Simulation summary

Within CHGNet 0.3.0 (machine-learned potential), Fe1 O6 Ru1 Sr1 (space group P-31c, #163) ((0001) biaxial strain, ε = -4.5%) is found to have an atomic volume of 13.2 Å^3/atom. ordered YP0.2As0.8 (space group Immm, #71) (in the unit cell of La5PAs4) was studied in GGA-PBEsol, where its electronic density of states near the Fermi level (within about 0.2 eV) equals 0.098 states/eV per atom.